{"compound": "MgZn7Se8", "space_group": "F-43m", "system": "interstitial Cr, an ordered alloy", "method": "r2SCAN", "nearest-neighbour distance d_NN of Cr (neighbour: Se), charge +2 [angstrom]": 2.69, "nearest-neighbour distance d_NN of Cr (neighbour: Se), charge +1 [angstrom]": 2.56}